Co2SmGe2(101) slab (I4/mmm), 11.0 Å film by DFT-PBEsol -> specific surface energy 1.8 J m-2
MgWSe4 (P2/c) by AM05 -> electronic density of states near the Fermi level (within about 0.4 eV) 0.297 states/eV per atom
Al6CuRu3 (Amm2), neutral antisite Al on the Ru sublattice (Al_Ru) (next to 9 Al, 4 Cu and 1 Ru), 30-atom cell, from the pure elements by DFT-PBEsol -> formation enthalpy 1.5 eV
ZrNiGe (Pnma), (001) surface, 7.3 Å film by HISS (remark: doubtful: it includes the strain energy of another functional's geometry) -> specific surface energy 2.7 J m-2
ZnPt2Sc (I4/mmm), neutral antisite Pt on the Zn sublattice (Pt_Zn), 32-atom cell, from the pure elements by DFT-PBEsol -> formation enthalpy -0.2 eV
AuPt5 (P4/mmm), Ga incorporated on the Pt sublattice (Ga_Pt) (site 3 of 3), 1 in 20 by DFT (r2SCAN) -> energy of substitution -1.8 eV
Cu3Ag7(110) slab (P4mm), 4.0 Å film by PET-OMAD-S (machine-learned potential) -> specific surface energy 1.3 J m-2
Cu2NiSiO5 (C2/m) by DFT-PBEsol -> electronic density of states near the Fermi level (within about 0.4 eV) 0.305 states/eV per atom, spin polarization near E_F -12.94 %, largest atomic spin magnetic moment 1.554 Bohr magnetons
MgNi2O4 (I41/amd), Ga substituting for Mg, 1 in 4 by r2SCAN+rVV10 -> net spin magnetic moment per cell 9 Bohr magnetons, largest atomic spin magnetic moment 1.076 Bohr magnetons
TiCoGe (P31m), Pd substituting for Ge (next to 3 Co and 6 Ti), 1 in 9 by DFT (r2SCAN) -> lattice parameter along the a axis 6.443 Å, unit-cell parameter c 3.445 Å, avg. dopant–NN distance (9 neighbors) 2.585 Å
AlCuPt2 (P4/mmm), In incorporated on the Cu sublattice (In_Cu), 8.33% In by DFT (r2SCAN) -> lattice parameter along the a axis 3.982 Å, unit-cell parameter c 3.518 Å, avg. dopant–NN distance (12 neighbors) 2.787 Å, relative change in volume per atom 1.413 %
double perovskite OsLiBa2O6, neutral antisite Li on the Os sublattice (Li_Os), 40-atom cell, from the pure elements by MACE-MPA-0 (machine-learned potential) -> formation enthalpy 6.6 eV
Ta3TeI7 (P6_3mc), sheet, 2 layers by DFT (LDA) (remark: doubtful) -> VBM depth below vacuum 5.4 eV
IrCoGe2 (Fm-3m) by DFT-PBEsol -> bulk modulus K 199 GPa
Ga6InAs7 (Imm2) by hybrid DFT (HSE06) -> theoretical largest energy gap near the Fermi level 1.100 eV, theoretical energy separation between the highest filled and lowest empty states 1.100 eV
ZrS2I2 (P-1), sheet, 2 layers by HSE06+D3 -> E_vac − E_CBM 4.3 eV
NbTaO5(010) slab (P2_1/m), 7.7 Å film by DFT (r2SCAN) -> theoretical band gap E_g 2.9 eV
Cu3Sn (P63/mmc), Au substituting for Sn, 16.7% Au by MS-B86bl -> electronic density of states near the Fermi level (within about 0.4 eV) 0.292 states/eV per atom
Al2SrAs2 (R-3m), neutral Al self-interstitial (Al_i), 35-atom cell, from the pure elements by WC (remark: doubtful: it includes the strain energy of another functional's geometry) -> formation enthalpy 1.9 eV
InAgAuY (Imm2) by SOGGA -> volume 20 Å3/atom
FeSrN2 (Cmce) by optPBE-vdW -> electronic density of states near the Fermi level (within about 0.4 eV) 0.666 states/eV per atom
MoV5 (Cmmm) by DFT-PBEsol -> volume 13 Å3/atom
Al3AsSb2(100) slab (I-4m2), 6.4 Å film by DFT (r2SCAN) -> VBM depth below vacuum 5.1 eV
Bi3Te2Se2 (C2/m) by MS-B86bl -> electronic density of states near the Fermi level (within about 0.4 eV) 0.363 states/eV per atom
Hg7Se3Te4 (Cm), neutral missing Se atom (V_Se) (site 1 of 3), 42-atom cell, from the pure elements by PET-OMat-S (machine-learned potential) -> formation enthalpy 1.0 eV
In4ZnPd(101) slab (P4/mmm), 11.1 Å film by r2SCAN+SOC -> electron work function 4.2 eV
δ-Al3Pd2, Ag incorporated on the Pd sublattice (Ag_Pd), 1 in 18 by hybrid DFT (HSE06) -> electronic density of states near the Fermi level (within about 0.4 eV) 0.201 states/eV per atom
GaNiO3, (001) film, about 9 Å thick ({0001} on the underlying hexagonal axes), with Al for the outermost Ga by DFT-PBEsol -> mean NN distance 1.853 Å, z_max − z_min of the atomic positions 6.665 Å, shortest interatomic distance between a substituted site and the remainder of the film 1.745 Å
CuNi3Ti2 (P-3m1) by EAM (force field) -> c44 27.36 GPa, isotropic Poisson ratio (VRH) 0.394, isotropic aggregate V_P 4.770 km/s, polycrystalline transverse sound velocity 1.993 km/s, Debye temperature from elastic wave velocities 282.3 K
GaMn6Ge (P-6m2) by DFT-PBEsol -> lattice parameter along the a axis 5.072 Å, unit-cell parameter c 4.095 Å
Pt4Fe3Ti2(001) slab (C2/m), 7.7 Å film by HISS -> net spin moment 1.2 μ_B/atom
Pt2S2SeTe (P3m1), neutral Se vacancy (site 1 of 2), 36-atom cell by rVV10 -> electronic density of states near the Fermi level (within about 0.4 eV) 0.318 states/eV per atom